DFT results

La$_{3}$Ru$_{2}$Si$_{4}$ (space group C2/m, no. 12) | r²SCAN | C$_{44}$: 38.7 GPa | C$_{55}$: 45.3 GPa | C$_{66}$: 60.3 GPa | C$_{15}$: 12.3 GPa | C$_{25}$: -1.6 GPa | C$_{35}$: -9.6 GPa
potassium silver manganese bromide (K2AgMnBr6) (space group C2/m) | r²SCAN+U+rVV10 | shortest Mn–Br distance: 2.58 Å | shortest Ag–Br distance: 2.66 Å | shortest K–Br distance: 3.25 Å